First-principles data

With r²SCAN, we obtain for YCu6Ga4 [P-6m2] a spectral width of the hyperbolic regime of 0.00 eV and a mean imaginary part of the interband dielectric function from 800 to 2500 nm of 45.

Calculations on BaMgNiH4 [P2_13] with r²SCAN yield an average electron effective mass of 1.10 m_0.

Calculations on CsRbNaF3 [P21/m] with r²SCAN yield a cell volume per atom of 20.2 A^3/atom.

With r²SCAN, we obtain for PrAlGe [I4_1md] a mean Bader atomic volume of praseodymium of 22.4 Å^3, a mean Bader atomic volume of aluminum of 13.9 Å^3 and a mean Bader atomic volume of germanium of 31.7 Å^3.

Calculations on La8GeAs3Se4 [R-3m] with r2SCAN+rVV10 yield a magnitude of the As quadrupole coupling constant of 10.0 MHz and a highest ν_NQR(As) of 5.32 MHz.

Calculations on SrCaNi8Sn4 [I422] with r²SCAN yield a plasma frequency of 3.28 eV, an rms electron group velocity at EF of 3.34 ×10⁵ m/s, a ρ·λ of 16.2 ×10⁻¹⁶ Ω m², a lowest plasma frequency ωp of 3.01 eV, a plasma frequency along the direction where it is highest of 3.75 eV and a figure of merit ρλ along the optimal transport axis of 11.6 ×10⁻¹⁶ Ω m².

Calculations on TiW4B6 [Cmmm] with r²SCAN yield a second-order elastic constant C44 of 264 GPa, a second-order elastic constant C55 of 266 GPa and a second-order elastic constant C66 of 239 GPa.

Calculations on MgZn3S4 [P-43m] with r2SCAN + SOC yield an energy separation between the VBM and the split-off band of 0.060 eV, a magnitude of the valence-band spin splitting of 0.00 meV and a conduction-band spin splitting of 0.00 meV.